Simulation summary

Calculations on crocoite (lead chromate) with revTPSS yield an elastic tensor component C33 of 55.8 GPa, an elastic tensor component C44 of 24.3 GPa and an elastic tensor component C66 of 16.9 GPa.